[r2SCAN+SOC] orthorhombic La2CuGa4Al3 (C222), substitutional Sn on the Ga site (site 2 of 3), substituted fraction x = 1/12: substitution energy E_sub = 0.89 eV